Calculated properties

Task: estimate the DFT-r2SCAN result for P substituting for In near the pseudomorphic In0.5Ga0.5As/InP(001) interface (depth 3.8 Å in InP from interface 1, 4 P nearest neighbours) (remark: one site in one model; shallow levels aren't counted).
Answer: stable charge state q for E_F anywhere in the In0.5Ga0.5As band gap 2 e

Task: estimate the r²SCAN ΔSCF on r²SCAN+rVV10 geometries result for a surface Mo atom (bonded to 10 Mo, and to Cl and Al of the adsorbate; 0.1 Å above the adsorbate-free surface's top heavy atom) beside intact adsorbed AlMeCl2 on bare Mo(110) (coverage 0.89 per nm²) (remark: its lab check passed, but had no case like this; at best metastable, as a reacted form is lower).
Answer: BE(Mo 3d5/2) relative to the Fermi edge with single-line experimental calibration 227.90 eV, Mo 3d5/2 chemical shift referenced to the substrate's own Mo 3d5/2 line 0.00 eV, Mo 3d5/2 CLS in the initial-state approximation, relative to the substrate peak 0.13 eV and Mo 3d5/2 core-level shift from the substrate line (final-state part only) -0.13 eV

Q: What does DFT-r2SCAN give for an O atom (bonded to 3 Ga; 2.77 Å from the defect) at an O vacancy holding one H (charge +1; as H on metal; the missing O was bonded to 2 Ga and 1 Zn; nearest metals Ga at 1.6 Å, Zn at 2.4 Å, Ga at 2.4 Å, Ga at 3.1 Å and Ga at 3.1 Å) in amorphous Ga-Zn oxide (Ga:Zn = 2:1) (remark: such values missed their lab check; a learned potential made the glass)?
A: The nuclear quadrupole coupling constant C_Q of ¹⁷O is 6.02 MHz and the quadrupolar asymmetry is 0.11.

Task: estimate the DFT-HSE06 result for a chlorine-on-oxygen substitution paired with a scandium-on-zirconium substitution in monoclinic ZrO2 in P21/c (charge +1, spin 1/2, on the O site with 3 Zr at a mean 2.09 Å, about C1 symmetry, nucleus: O with 2 Zr at 2.18 to 2.26 Å, 1 Sc at 2.30 Å and 1 Cl at 2.40 Å, with the most spin) (remark: this charge is never the stable one).
Answer: atomic p spin population ρ_p (PAW sphere) 0.651 electrons

Task: estimate the DFT-HSE06 result for a carbon-on-oxygen substitution paired with a magnesium-on-hafnium substitution in monoclinic HfO2 in P21/c (charge -1, spin 1/2, on the O site with 3 Hf at a mean 2.08 Å, about C1 symmetry, nucleus: Mg with 6 O at 2.10 to 2.30 Å and 1 C at 2.34 Å, part of the defect, 2.34 Å from the atom with the most spin) (remark: this charge is never the stable one; the isotropic part lacks core polarization).
Answer: smallest-magnitude principal value of the ²⁵Mg hyperfine tensor -0.24 MHz, ²⁵Mg principal hyperfine coupling constant of intermediate magnitude -0.39 MHz and principal value of A(²⁵Mg) with the greatest magnitude -1.48 MHz

Q: What does r²SCAN+rVV10 give for a 4-atom Mn cluster on bare TiC(100) (unreacted with the surface) (remark: this method missed its lab check)?
A: The E_upright/heaped − E_flat is 1.00 eV.

Task: estimate the RPBE on rescaled r²SCAN geometries result for a free-standing 1.9 nm thick (10-10) film of Al3 Pd2 in P-3m1 (16-atomic-layer slab, Al termination on both surfaces, 300 K, current ∥ [1-210]) (remark: not checked against measurements).
Answer: ballistic conductance per unit width at E − E_F = -0.2 eV 12.0 G₀/nm, ballistic conductance per unit width at E − E_F = -0.1 eV 11.7 G₀/nm, ballistic conductance per unit width at E − E_F = +0.1 eV 11.7 G₀/nm and ballistic conductance per unit width at E − E_F = +0.2 eV 13.8 G₀/nm

Q: What does DFT-r2SCAN give for interstitial Cl in NbC in Fm-3m (another low site, Cl takes a site of C and pushes that atom out, Cl next to 6 Nb and 13 C, host C displaced off the lattice sites, 0.10 Å from the nearest ideal C site) (remark: not checked against measurements; the small cell strains the interstitial, raising its energy)?
A: The energy above the r2SCAN ground-state configuration (Cl coordinated by 6 Nb and 6 C, host C displaced from its lattice position, ZPE not included) is 0.03 eV.

Q: What does a mean-field microkinetic model on optB88-vdW//rev-vdW-DF2 (worse than guessing on published processes) give for Pt deposition on an Pt(111) substrate by thermal ALD with sequential exposures to PtF6 and then N2H4 (doses: 10 Pa for 2 s then 100 Pa for 10 s, with 5 s purges) (remark: this model missed its lab check; no growth of Pt; that may be false, as this functional puts deposition too far uphill)?
A: The net areal density of Pt atoms added per cycle at 200 °C is 0.00 atoms/nm².

Task: estimate the DFT-r2SCAN result for the C-C pair (interstitial C) in Co in Fm-3m (supercell: 108 sites, separation: 4.33 Å, shared host neighbors: none, Co neighbors of each C: 6).
Answer: V_rel(pair) − ΣV_rel(isolated defects) 0.2 Å³, maximum host-atom displacement 0.12 Å, net Bader charge of carbon -0.96 e and minimum C-Co distance 1.86 Å

Q: What does HISS give for a dangling bond of Si3≡Si• type near the Si(001)/HfSiO4 interface (0.5 Å into the Si from interface 2, the lower (001) face of Si against HfSiO4, total charge 0, reaction: Si-H + H2O → Si-OH + H2) (remark: one path at one site in one model; an end point may not be fully relaxed; not checked against measurements)?
A: The relative energy of the initial configuration (zero: neutral passivated defect alone + gaseous H2O) is 0.03 eV, the relative energy of the transition structure (zero: neutral passivated defect alone + gaseous H2O) is 1.47 eV and the relative energy of the final state (zero = neutral passivated site alone + H2O gas) is -0.39 eV.

Task: estimate the RPBE//rev-vdW-DF2 result for Me-amd adsorbed on Al-terminated Ni2Al3(10-11) (Me-amd: N,N'-dimethylacetamidinate) (remark: the same calculation in rev-vdW-DF2 missed its lab check).
Answer: formation energy relative to CH4(g), NH3(g) and H2(g) 3.59 eV

Q: What does DD-PBE0 give for F interstitial in amorphous InGaZnO4 (cooling rate 270 K/ps) (site where it relaxes to a fluoride ion in the -1 charge state, F coordinated to Ga (1.97 Å) and In (2.18 Å), Fermi level at the CBM, relative to ½F2) (remark: a learned potential made the glass; not checked against measurements; one site in one model)?
A: The defect formation energy, q = -1 is -3.75 eV.

Task: estimate the r²SCAN+rVV10 result for a lone Ir adatom on the CH3-terminated Si(111) surface, one CH3 per top-layer Si atom (unreacted on the surface) (remark: this method missed its lab check; may include a change of the surface itself; an atom lies within the surface).
Answer: single-atom adsorption strength relative to the gas-phase atom (higher = more strongly bound) 5.69 eV

Task: estimate the r²SCAN with a full core hole result for an O atom (neighbours Zn at 1.95 Å (which has 4 O), Zn at 1.96 Å (4 O), Zn at 2.01 Å (4 O), Zn at 2.11 Å (4 O); 2.0 Å from the defect) at an O vacancy (charge +2; the missing O was bonded to 1 Ga and 3 Zn; nearest metals Zn at 2.0 Å, Zn at 2.1 Å, Zn at 2.1 Å, Ga at 2.5 Å and Zn at 3.2 Å) in amorphous In-Ga-Zn oxide (In:Ga:Zn = 1:3:6) (remark: such values missed their lab check; a learned potential made the glass).
Answer: defect-induced shift of the same atom's O K-edge onset 0.19 eV and O K-edge absorption centroid shift relative to the same atom without the defect -0.16 eV

Q: What does PBE0-D3(BJ)//ωB97X-D3(BJ) give for the protonolysis reaction TiI4(g) + HBr(g) → TiBrI3(g) + HI(g) (remark: the same calculation in ωB97M-V missed its lab check on activation energies)?
A: The ΔH‡(298 K) relative to separated reactants on the singlet surface is 36.4 kJ mol⁻¹.

Q: What does binary-encounter-Bethe (BEB) theory on G0W0 levels//ωB97X-D3(BJ) give for gaseous CoCp(C4H6) (name: (butadiene)(cyclopentadienyl)cobalt) (remark: not checked against measurements)?
A: The 50 eV total electron ionisation (EI) cross-section is 24.9 Å², the 70 eV total electron ionisation (EI) cross-section is 26.7 Å², the 100 eV total electron ionisation (EI) cross-section is 26.4 Å², the 200 eV total electron ionisation (EI) cross-section is 21.8 Å², the 500 eV total electron ionisation (EI) cross-section is 13.3 Å² and the 1000 eV total electron ionisation (EI) cross-section is 8.22 Å².

Q: What does PBEsol on rescaled r²SCAN geometries give for one fluorine atom introduced into the amorphous Ti47N33O20 structure (one cell, deepest site, neighbors: Ti (2.05 Å), Ti (2.23 Å), Ti (2.25 Å), ZPE excluded) (remark: not checked against measurements; a cell of the glass isn't fully settled; a most stable site has a host atom moved to another place, and a lower one may have been missed; a learned potential made the glass)?
A: The solution energy per atom at the most stable site relative to F2 gas is -4.91 eV.

Q: What does ωB97M-V//ωB97X-D3(BJ) give for gaseous W(CO)4(NCMe) (name: (acetonitrile)tetracarbonyltungsten) (remark: not checked against measurements)?
A: The first vertical ionization energy is 7.74 eV, the adiabatic IE is 6.93 eV, the EA_v is 0.79 eV and the VDE (anion) is 2.07 eV.

Q: What does HSE06 on r²SCAN geometries give for a Zn atom (bonded to 4 O; 3.73 Å from the defect) at an O vacancy (charge +2; the missing O was bonded to 2 In and 2 Zn; nearest metals Zn at 2.2 Å, In at 2.5 Å, Zn at 2.6 Å, In at 2.6 Å and Zn at 3.3 Å) in amorphous ternary oxide containing indium and zinc in a mole ratio of 1 to 2 (remark: such values missed their lab check; a learned potential made the glass)?
A: The C_Q (e²qQ/h) of ⁶⁷Zn is 12.4 MHz.

Task: estimate the DFT-PBEsol result for randomly placed Ag atoms on W sites in W in Im-3m (defect-to-lattice-site ratio 3.0:100).
Answer: atomic RMSD from ideal lattice sites 0.03 Å and largest principal strain against the equal-volume perfect lattice in any cell, good to 2 points 0.1 %

Q: What does DFT-r2SCAN give for an O atom (bonded to 1 In and 2 Ga; 3.22 Å from the defect) at interstitial H (charge +1; as a hydroxyl; nearest metals Ga at 2.4 Å, Zn at 2.5 Å, In at 2.6 Å, In at 2.8 Å and Zn at 3.4 Å) in amorphous InGaZnO_x (In/Ga/Zn molar ratio 1/4/1) (remark: not checked against measurements; a learned potential made the glass; without the cell's charged background, about 0.2 eV higher per unit of positive charge; with the core hole its sign may differ)?
A: The O 1s XPS binding energy shift (initial-state approximation) referenced to the mean of all O sites in the defect-free film is 0.39 eV and the initial-state oxygen 1s core-electron binding energy minus that of the same atom without the defect is 0.19 eV.

Task: estimate the rev-vdW-DF2 result for a bilayer of α-In2Se3-type In2Te3 (fourfold side down) on α-In2Se3-type In2Te3 (fourfold side up) midway between AcBbA BaAcB and AcBbA CbBaC stacking (sites labeled bottom to top, uppercase for anions and lowercase for cations) (remark: not checked against measurements; sensitive to the choice of valence shells).
Answer: energy relative to AcBbA BaAcB stacking 18.98 meV per unit cell and vdW gap d_vdW (atomic plane to atomic plane) 3.397 Å

Q: What does PBEsol ΔSCF on r²SCAN geometries give for an aluminum-on-gallium substitution paired with interstitial nitrogen in wurtzite GaN (charge +3, atom: Ga with 4 N at 1.87 to 2.34 Å, 2.8 Å from the defect) (remark: such values missed their lab check, which had only other elements)?
A: The Ga 2p core-level shift (CLS) referenced to the ideal bulk crystal is 1.79 eV.

Q: What does HSE06-D3(BJ)//r²SCAN+rVV10 give for the reaction Zr(acac)2* + F* + Sn(acac)2(g) → Zr(acac)3* + SnF(acac)(g) at a top Zr atom (originally bonded to 6 F) on amorphous form of ZrF4 (1.39 nm^2 surface supercell) (remark: not checked against measurements; a state may be metastable; crowded by its periodic images; one site of one small amorphous model)?
A: The reaction energy of the ligand's uptake is 0.52 eV.

Task: estimate the rev-vdW-DF2 result for the reaction HBr* → Br* + H* on Si-terminated tetragonal WSi2(112) precovered with 6.4 Br per nm² (1.24 nm² cell) (remark: this method missed its lab check on clean surfaces' barriers; the layer has a lower arrangement that the search missed; the surface itself rearranges).
Answer: transition-state energy referenced to the vapour-phase reactant 0.24 eV and transition-state energy relative to that on the clean surface, both referenced to the gas phase 0.54 eV

Q: What does DFT-r2SCAN give for an O atom (bonded to 3 In and 1 Ga; to 2 In and 1 Ga without the defect; 2.63 Å from the defect) at an O vacancy holding one H (charge +1; as H on metal; the missing O was bonded to 1 In, 2 Ga and 1 Zn; nearest metals Ga at 1.8 Å, Zn at 2.2 Å, In at 2.4 Å, Ga at 3.1 Å and Zn at 3.5 Å) in amorphous InGaZnO_x (In/Ga/Zn molar ratio 2/3/1) (remark: such values missed their lab check; a learned potential made the glass; includes a lasting rearrangement of the glass)?
A: The nuclear quadrupole coupling constant C_Q of ¹⁷O is -4.16 MHz and the quadrupolar asymmetry is 0.84.

Task: estimate the r²SCAN+rVV10//rev-vdW-DF2 result for the reaction Rh(EtCp)(cod)* → Rh(cod)* + (EtCp)* on Rh(100) (cod: 1,5-cyclooctadiene) (remark: the same calculation in rev-vdW-DF2 missed its lab check; only an estimate, as no saddle converged).
Answer: transition-state energy referenced to the vapour-phase reactant -2.16 eV

Task: estimate the transition-state theory with Eckart tunneling on r²SCAN-D4//ωB97X-D3(BJ) result for the gas-phase oxidative addition Ir(acac)(cod) + SiH2Cl2 → Ir(SiH2Cl)(acac)(cod)Cl (acac: acetylacetonate, cod: 1,5-cyclooctadiene) (remark: the same calculation in ωB97M-V missed its lab check on rates; may be far slower at low pressure).
Answer: log10 rate constant (cm3 molecule-1 s-1, 100 °C, high-P limit) -20.8, log10 rate constant (cm3 molecule-1 s-1, 200 °C, high-P limit) -19.8, log10 rate constant (cm3 molecule-1 s-1, 300 °C, high-P limit) -19.1 and log10 rate constant (cm3 molecule-1 s-1, 400 °C, high-P limit) -18.6

Task: estimate the r²SCAN+rVV10//rev-vdW-DF2 result for bond cleavage in SiH3CH3* giving SiH2CH3* + H* on Si-terminated C54-TiSi2(111) after preadsorption of 17.6 Ti atoms nm⁻² (cell cross-section 1.36 nm^2) (remark: the same calculation in rev-vdW-DF2 missed its lab check on clean surfaces' barriers; may include the slab's own magnetism; the program warned about an electronic state; an adsorbed state may be short-lived).
Answer: reverse activation barrier from the separately adsorbed products 0.83 eV

Q: What does DD-PBE0 on HSE06 geometries give for Ti on Si's site next to interstitial F in 4H-SiC in P63mc (4H polytype, charge 0, spin 1/2, on the quasi-cubic site of Si, about Cs symmetry, nucleus: Si with 4 C at 1.83 to 1.91 Å, 3.23 Å from the atom with the most spin, mean of 2 alike) (remark: this charge is never the stable one; the isotropic part lacks core polarization)?
A: The ²⁹Si isotropic hyperfine coupling constant is -21.3 MHz and the anisotropic HF interaction constant b for ²⁹Si (defined by A∥ = a + 2b) is -1.05 MHz.

Q: What does r²SCAN with semicore states give for an O atom (bonded to 3 In and 1 Zn at 2.11 to 2.16 Å) in amorphous In-Zn oxide (In:Zn = 2:1) (defect-free, quenched sample 3) (remark: such values missed their lab check; a learned potential made the glass)?
A: The nuclear quadrupole coupling constant C_Q of ¹⁷O is -2.26 MHz.